DFT results

crystal, space group, functional, result
Br₆Li₂NaSc, "C2, monoclinic", r2SCAN + SOC, SOC-induced valence-band spin splitting 0.00 meV; coefficient α of the SOC-induced valence-band spin splitting 0.05 eV Å; energy separation of the spin-split conduction bands 0.00 meV
GaSiZr₄, "I422, tetragonal", r2SCAN, bulk modulus B 121 GPa